Simulation summary

CaGaN (calcium gallium nitride) (P4/nmm, no. 129), (110) surface by r²SCAN → work function φ 3.35 eV
MoGeAs (C2/m), (20-1) surface by r²SCAN → work function φ 4.64 eV
intermetallic Nb7Mo2 (301) (Immm, no. 71) by r²SCAN → work function φ 4.53 eV
L10 AuPd (100) by r²SCAN → work function φ 5.05 eV
FeAl4Si (iron aluminum silicide) (I4/mcm, no. 140), (114) surface, spin-unpolarized by r²SCAN → work function φ 4.40 eV
ScCrC2 (scandium chromium carbide) (Pmmn, no. 59), (011) surface by r²SCAN → work function φ 3.76 eV
Sc3GaN2 (P63/mmc), (10-10) surface by r²SCAN → work function φ 3.01 eV
YbMgGe (Pnma), (210) surface by r²SCAN → work function φ 3.79 eV
Nb2Cr2C3 (niobium chromium carbide) (C2/m, no. 12), (001) surface by r²SCAN → work function φ 4.25 eV
NbMo4 (R-3m), (12-35) surface by r²SCAN → work function φ 3.93 eV
intermetallic SrIrIn2 (041) (Cmcm, no. 63) by r2SCAN+rVV10 → work function φ 3.43 eV
Li2In5 (C2/m), (100) surface by r²SCAN → work function φ 3.72 eV
Tb2Co3Ge5 (terbium cobalt germanide) (Ibam, no. 72), (011) surface by GGA-PBEsol → work function φ 3.98 eV
ordered Zr0.5Ti0.5N (110) (P4/mmm, no. 123) by r²SCAN → work function φ 2.25 eV
W2Si (tungsten silicide) (Fddd, no. 70), (100) surface by r2SCAN+rVV10 → work function φ 4.61 eV
V8N (P42/mnm), (100) surface by r²SCAN → work function φ 4.76 eV
Y2Ge3 (yttrium germanide) (Immm, no. 71), (110) surface by r²SCAN → work function φ 4.01 eV
intermetallic Co13Ir2 (1-21) (P-1, no. 2) by r²SCAN → work function φ 5.13 eV
CaFe3O5 (Cmcm), (130) surface by r²SCAN → work function φ 3.24 eV
intermetallic NaAu4In2 (100) (I4/mcm, no. 140) by r²SCAN → work function φ 3.49 eV
Ga11S16 (gallium sulfide) (P-4m2, no. 115), (110) surface by r²SCAN → work function φ 4.64 eV
ScGe2 (Cmmm), (010) surface by r²SCAN → work function φ 4.65 eV
Sc2Si (scandium silicide) (Pnma, no. 62), (101) surface by r2SCAN+rVV10 → work function φ 3.57 eV
intermetallic Ag5Au4Sn (10-2) (P-1, no. 2) by r²SCAN → work function φ 4.71 eV
intermetallic Sc2Cu3Al5 (010) (Cmc21, no. 36) by r²SCAN → work function φ 4.22 eV
Zr3SnC (zirconium tin carbide) (Cmcm, no. 63), (010) surface by r²SCAN → work function φ 4.71 eV
Ti4Ir3 (P-1), (01-3) surface by r²SCAN → work function φ 4.35 eV
CaGaP (Pnma), (001) surface by r²SCAN → work function φ 3.98 eV
Ti3Mo3B4 (titanium molybdenum boride) (Amm2, no. 38), (010) surface by r²SCAN → work function φ 3.82 eV
HfTi2N (hafnium titanium nitride) (Cmmm, no. 65), (021) surface by r²SCAN → work function φ 3.49 eV
NbNiGe2 (niobium nickel germanide) (P4/nmm, no. 129), (111) surface by r²SCAN → work function φ 4.57 eV
Hf3Si (Cmcm), (010) surface by r²SCAN → work function φ 3.90 eV